Calculated properties

Compound & Symmetry & System & Theory & E$_g$ of the adopted band structure in HSE06 with spin-orbit interaction [eV] \\
\hline
ordered Cd$_{0.2}$Zn$_{0.8}$Se$_{0.8}$S$_{0.2}$ & I$\bar{4}$ & temperature: 600, bands: hse06, carriers: electrons, doping: 19 & r2SCAN's bands fitted to HSE06's (with spin-orbit coupling) & 2.20 \\
Rb2CuTaTe4 & Fddd & - & r2SCAN's bands fitted to HSE06's (with spin-orbit coupling) & 1.50 \\
scheelite-type ZrGeO$_4$ & - & - & r2SCAN's bands fitted to HSE06's (with spin-orbit coupling) & 5.82 \\
AgZn$_2$InTe$_4$ & I$\bar{4}$ & temperature: 900, bands: hse06, carriers: electrons, doping: 19 & r2SCAN's bands fitted to HSE06's (with spin-orbit coupling) & 1.04 \\
ReTeSe & F$\bar{4}$3m & - & r2SCAN's bands fitted to HSE06's (with spin-orbit coupling) & 0.41 \\
In$_2$Te$_2$S & Cc & - & r2SCAN's bands fitted to HSE06's (with spin-orbit coupling) & 1.79 \\
LaGaOSe$_2$ & Pca2$_1$ & - & r2SCAN's bands fitted to HSE06's (with spin-orbit coupling) & 2.46 \\
InAl4Sb5 & Imm2 & - & r2SCAN's bands fitted to HSE06's (with spin-orbit coupling) & 1.41 \\